Computed values

| Compound | Space group | Theory | Result |
|---|---|---|---|
| monoclinic CaCuVTe₃ | #11 | r2SCAN+rVV10 | states at the Fermi level per eV per atom of its element (Ca 3d) 0.092; states at the Fermi level per eV per atom of its element (Cu 3d) 0.18; states at the Fermi level per eV per atom of its element (V 3d) 1.55; states at the Fermi level per eV per atom of its element (Te 5s) 0.006; states at the Fermi level per eV per atom of its element (Te 5p) 0.32 |
| cubic Ti₆IrAu | #200 | r2SCAN | states at the Fermi level per eV per atom of its element (Ti 3d) 0.77; states at the Fermi level per eV per atom of its element (Ir 5d) 0.25; states at the Fermi level per eV per atom of its element (Au 5d) 0.086 |
| NiZn5 | Amm2 | r2SCAN | states at the Fermi level per eV per atom of its element (Ni 3d) 0.64; states at the Fermi level per eV per atom of its element (Zn 3d) 0.007 |
| orthorhombic ScHf₂Co₄Si₄ | #71 | r2SCAN | states at the Fermi level per eV per atom of its element (Sc 3d) 0.45; states at the Fermi level per eV per atom of its element (Hf 5d) 0.33; states at the Fermi level per eV per atom of its element (Co 3d) 0.67; states at the Fermi level per eV per atom of its element (Si 3p) 0.20 |
| VMo3Ga2C2 | P3m1 | r2SCAN | states at the Fermi level per eV per atom of its element (V 3d) 1.07; states at the Fermi level per eV per atom of its element (Mo 4d) 0.79; states at the Fermi level per eV per atom of its element (Ga 4s) 0.083; states at the Fermi level per eV per atom of its element (Ga 4p) 0.16; states at the Fermi level per eV per atom of its element (C 2p) 0.10 |
| monoclinic LaPt₂Sn₂ | #11 | r2SCAN | states at the Fermi level per eV per atom of its element (La 5d) 0.76; states at the Fermi level per eV per atom of its element (La 4f) 0.11; states at the Fermi level per eV per atom of its element (Pt 5d) 0.27; states at the Fermi level per eV per atom of its element (Sn 5s) 0.046; states at the Fermi level per eV per atom of its element (Sn 5p) 0.39 |
| Sc2ZrNbO | P4/mmm | r2SCAN | states at the Fermi level per eV per atom of its element (Sc 3d) 0.37; states at the Fermi level per eV per atom of its element (Zr 4d) 0.52; states at the Fermi level per eV per atom of its element (Nb 4d) 1.21; states at the Fermi level per eV per atom of its element (O 2p) 0.009 |
| trigonal Au₃Sb₂ | #164 | r2SCAN | states at the Fermi level per eV per atom of its element (Au 5d) 0.14; states at the Fermi level per eV per atom of its element (Sb 5s) 0.045; states at the Fermi level per eV per atom of its element (Sb 5p) 0.73 |